First-principles data

Formula  Space group  Functional  Result  observed
wurtzite MgTe  -  evGW0 from r2SCAN  smallest direct gap from eigenvalue self-consistent GW0 4.24 eV  band gap = 3.49 eV (β, wurtzite, direct)
dimorphite (As4S3)  Pnma  HSE06 hybrid DFT  calculated minimum direct energy gap 2.89 eV  -
Fe2Co3Al  I4/mmm, No. 139  phonons alone in PBEsol, with the spins held in order, at 300 K  resistivity due to electron-phonon scattering at 300 K 5.57 uOhm cm; electron MFP for e-ph scattering ℓe-ph(300 K) 28.2 nm  -
Cd2B9N9  P-1  r2SCAN meta-GGA  polarization contrast in reflectance at 633 nm 26 points  -